According to r²SCAN, the Fe$_2$Ge$_2$La(101) surface in I4/mmm, No. 139 (3.8 Å slab) (remark: doubtful) has a work function of 4.77 eV.

At the r²SCAN level, a 2D sheet of CuO$_2$Sn in P4mm, No. 99 (thickness 1 layer) (remark: doubtful) shows a work function of 5.20 eV.

At the optB88-vdW level, P$_{\mathrm{S}}$ in a sheet of molybdenum disulfide (MoS$_2$) (site fraction 1/24) shows a work function of 5.95 eV.

According to LDA, a (100) film of WMoGe2Si2 (about 8 Å thick (on the ordered crystal's own axes), with Hf for the outermost Ge) has a work function of 3.08 eV.

At the GGA-PBEsol level, the NiPdSi$_2$(010) surface in Pmc2$_1$, No. 26 (17.8 Å slab) shows a work function of 4.25 eV.

According to r²SCAN+rVV10, the GeSiTi(001) surface in C2/c, No. 15 (10.8 Å slab) has a work function of 4.02 eV.

According to GGA-PBE, a thin film exposing the (100) face of AlMnY (roughly 10 angstroms thick, using the ordered phase's crystallographic axes) has a work function of 3.67 eV.

According to LDA, the (11-20) facet of silver cobalt oxide (AgCoO$_2$) in R-3m, No. 166 (8.5 Å slab) has a work function of 4.85 eV.